Crystal	Symmetry	System	lab value	Functional	Remark	Result
monoclinic ScAsO4	No. 13	-	-	r2SCAN	-	formation energy -2.38 eV per atom
monoclinic SrRu2Te5	No. 14	-	-	r²SCAN+rVV10	-	average volume per atom 26.8 A^3/atom
tetragonal LaCo(001)	No. 141	-	-	r2SCAN	-	workfunction 2.46 eV
orthorhombic Al3NbO6	No. 63	no spin	-	r2SCAN	-	theoretical density 4.52 g cm⁻³; cohesive energy (E_coh) 6.50 eV per atom
cubic TiFeRhGa	No. 216	-	-	revTPSS	-	theoretical density 8.92 g cm⁻³; density of states at the Fermi level 0.06 per eV per atom
monoclinic Fe2TiO5	No. 12	-	-	r²SCAN+U	-	lowest optical phonon frequency at Γ 89 cm-1
hexagonal NiO	No. 194	-	NiO (Fm-3m): density 6.8 g/cm³ (theoretical density)	r²SCAN+U	-	theoretical density 6.74 g cm⁻³; formation energy ΔE_cp relative to the most competing phases 41 meV atom⁻¹
monoclinic SrCa4Si2	No. 8	-	-	r2SCAN	-	theoretical density 2.33 g cm⁻³; formation energy ΔE_cp relative to the most competing phases 23 meV atom⁻¹; cohesive energy (E_coh) 3.23 eV per atom; density of states at the Fermi level 0.12 per eV per atom
rhombohedral Zr3TaN4	No. 166	-	-	r2SCAN	-	K_0 283 GPa
orthorhombic NbO2F	No. 63	-	-	r2SCAN	-	average volume per atom 17.4 A^3/atom
tetragonal MnCo2As	No. 82	-	-	r2SCAN	-	magnetic moment 1.57 μB/atom
tetragonal Cd4AsPBr2	No. 121	-	-	HSE06	-	calculated electronic band gap 1.59 eV
Zn2HfGeO6	C2/m	-	-	r2SCAN	-	magnetic moment 0.00 μB/atom
hexagonal Al2ZrN3	No. 186	-	-	r2SCAN	-	calculated electronic band gap 0.00 eV
Ti2V3N5	C2/m	double counting: following, bands: r2scan, kelvin: 600	-	r²SCAN+DMFT at 600 K	-	share of the density of states projected onto magnetic ions at the poorer gap edge in dynamical mean-field theory (0 if there is no gap or a wide band sets it) 0.00 %
MgScTi3V3N8	Cm	-	-	r2SCAN	-	lowest optical phonon frequency at Γ 174 cm-1; highest zone-centre vibrational wavenumber excluding the longitudinal-optical (LO) shift 648 cm-1
B4C	Cmc21	(110) surface	-	r2SCAN	may be polar	surface energy 3.60 J/m2
NbO2	Pnma	-	NbO2 (I41/a): formation enthalpy -194 kcal/mol (298 K)	r2SCAN	-	formation energy -2.63 eV per atom
orthorhombic CuAg2P	No. 63	-	-	r²SCAN+rVV10	-	theoretical density 8.03 g cm⁻³; formation energy ΔE_cp relative to the most competing phases 119 meV atom⁻¹; cohesive energy (E_coh) 3.46 eV per atom; density of states at the Fermi level 0.40 per eV per atom
tetragonal Cr6B	No. 137	-	-	r2SCAN	-	formation energy -0.10 eV per atom
tetragonal MnCoAl	No. 136	-	-	r2SCAN	-	average altermagnetic spin splitting 0.023 eV; largest altermagnetic band splitting 0.29 eV; spin polarisation of the current along its most favourable direction 41 %
NiPd2Cu2Au	P4/mmm	-	-	r2SCAN	-	formation energy -0.05 eV per atom
trigonal ordered Sn2.9Si3.1Bi	No. 143	no spin	-	r2SCAN	-	formation energy 0.06 eV per atom
orthorhombic NpBN	No. 63	no spin	-	r2SCAN	-	average volume per atom 11.1 A^3/atom